Simulation summary

Task: estimate the optB88-vdW//rev-vdW-DF2 result for Ta(CH3)Cl/Al3Ta(110) (Al-terminated) (remark: the same calculation in rev-vdW-DF2 missed its lab check).
Answer: E_f (vs. Ta(s), CH4(g), HCl(g), H2(g)) -0.37 eV